diamond (carbon), Na interstitial, in the lowest form on its migration path
functional: hybrid DFT (HSE06)
remark: the same calculation in r2SCAN missed its lab check
isotropic elastic dipole in charge state +1 with the Fermi level at the VBM (positive for lattice expansion): 39.7 eV